Simulation summary

Crystal  Symmetry  System  Method  Formation enthalpy [eV atom⁻¹]
PtSnO4  Pmn21  -  r2SCAN  -1.16
GdLu3O6  Ibca  -  r2SCAN  -3.82
NbF4 (niobium tetrafluoride)  I4/mmm  -  optB86b-vdW  -3.05
V6Bi  P4/nmm  -  r2SCAN  0.03
Na4B5C5  Ima2  -  r2SCAN  -0.10
Zn4KAs2P  P4/mmm  -  r2SCAN  -0.40
ThBi2O4F2  Cmcm  -  HSE06  -2.49
Ni4Zr5P4  I4/m  -  r2SCAN  -1.12
Al2GaZn2  I4/mmm  -  vdW-DF-cx  0.02
PoTe4At5  I4/mmm  -  r2SCAN  0.26
Zn3Mn5O8  R-3m  -  r2SCAN+U  -1.82
AlLaGeO5  Pbam  -  r2SCAN  -2.95
SrMo2O7  C2/c  -  r2SCAN  -2.40
Sb4SeS6  P2  -  r2SCAN+rVV10  -0.22
Ga3OCl5  P-1  -  r2SCAN+rVV10  -1.40
Bi3Y2Te  P4/nmm  -  r2SCAN+rVV10  -0.91
PdMg4CaLi  Cmcm  -  PBEsol  -0.28
Rh2Fe3  R-3m  -  r2SCAN  -0.16
PtPdAg2S4  Cmmm  -  r2SCAN  -0.30
BaCu2SnTe4  Ama2  -  r2SCAN+rVV10  -0.63
Sc4Sb3Te  Cmmm  -  r2SCAN+rVV10  -1.21
VTl2O3  P21/m  -  r2SCAN+U  -1.67
Ca2C12As  P-3m1  -  r2SCAN  -0.28
Al3LiP2S2  P-4m2  -  r2SCAN  -1.09
C12H11BNF3  P1  -  r2SCAN+D4  -0.19
LuSe2  Immm  -  vdW-DF-cx  -1.50
Al3YGe3  R-3  -  r2SCAN  -0.35
HfZnO3  R-3c  -  r2SCAN+rVV10  -2.90
AgLiH2  Cmme  spin-restricted  r2SCAN  -0.07
Pr2IBrCl4  Pm  -  r2SCAN+rVV10  -2.47
Ni2La3C2  I-4m2  -  r2SCAN  -0.28
RaBr2 (radium bromide)  Fm-3m  -  r2SCAN  -2.50